We ran a collision-limit estimate on CCSD(T)//PBE0-D3(BJ) on the gas-phase reaction WCl5(AsH3) → WCl5 + AsH3 (remark: not checked against measurements; spin-orbit coupling is treated only roughly; at the collision or kT/h limit) and found that its upper-limit estimate of log10(k$_∞$ / s⁻¹) at T = 400 °C is 13.1.

We ran a collision-limit estimate on PBE0-D3(BJ) on the gas-phase reaction GaMe2(NH2) → GaMe2 + NH2 (remark: not checked against measurements) and found that its upper-limit estimate of log10(k$_∞$ / s⁻¹) at T = 200 °C is -23.5, its upper-limit estimate of log10(k$_∞$ / s⁻¹) at T = 300 °C is -16.3 and its upper-limit estimate of log10(k$_∞$ / s⁻¹) at T = 400 °C is -11.2.